First-principles data

According to rev-vdW-DF2, H-doped Rh(100) (one substitutional H in the topmost layer) (H displaced to one side of the vacant site, energy includes forming the vacancy) (remark: metastable, as the impurity lies lower away from the site) has a height of the hydrogen atom over the uppermost atoms of the pristine surface of -0.59 Å, an off-center displacement of H of 1.17 Å, a d_min(H–Rh) of 1.83 Å, a Bader net atomic charge Q(H) of -0.10 e and a maximum host-atom displacement of 0.09 Å. At the RPBE-D3//r²SCAN+rVV10 level, CF2 adsorbed on a clean amorphous HfO2 surface (adsorbed as the whole molecule, 0.84 per square nanometre) (remark: not checked against measurements; one small patch, and a learned potential made the glass; at best metastable, as a reacted form is lower in r2SCAN+rVV10) shows a binding energy to the surface (negative if bound) of -1.66 eV. At the PBEsol ΔSCF on r²SCAN+rVV10 geometries level, an O atom (bonded to Mo, and to 2 Cu of the surface) of intact adsorbed MoO2Cl2 on clean Cu(100) (adsorbed at a surface density of 0.99 × 10¹⁴ per cm²) (remark: not checked against measurements; at best metastable, as a reacted form is lower) shows an O 1s BE shift (after adding the work function of the surface without adsorbates, reference: O attached to Mo in MoO2Cl2 vapor) of -3.04 eV. At the PBEsol level, a freestanding 0.49 nm thick membrane with (110) surface orientation, made of Ni (Fm-3m) (4 atomic layers thick, [1-10] transport at 300 K, states projected onto atom-centered spheres) shows a layer-resolved ballistic conductance fraction (layer 1 from the top) of 26.2 % and a layer-resolved ballistic conductance fraction (layer 2 from the top) of 23.8 %.